r2SCAN+rVV10 gives In2AlSb3 (No. 119) a quadrupole coupling size (Al) of 1.97 MHz and a highest NQR line (Al) of 0.592 MHz.